Simulation summary

| Formula | Symmetry | System | Functional | Result |
|---|---|---|---|---|
| Cr5N6 | No. 193 | interstitial Fe atom (Fe_i) | r2SCAN meta-GGA | volume that one added Fe atom takes up 11.5 Å³; change of the cell's net moment with one Fe atom added 2 μB |
| CdRbGeAs2 | No. 2 | (100) slab | r2SCAN meta-GGA | ionization potential 2.4 eV |